With the study of a defect in HSE06 (with r²SCAN+rVV10's lattice and size correction), we obtain for Cl on the Te site in MgBeTe2 (I-42d) a defect's acceptor level by HSE06, above the valence-band top of 2.81 eV, a defect's deepest level by HSE06, from the nearer band edge of 0.34 eV and a Cl's donor level below the conduction-band bottom, by HSE06 of 0.34 eV.
With the study of a defect in HSE06 (with r²SCAN+rVV10's lattice and size correction), we obtain for Cu on Cd's site in CdZn2Se3 (Cc) a defect's acceptor level by HSE06, above the valence-band top of 0.62 eV and a defect's deepest level by HSE06, from the nearer band edge of 0.62 eV.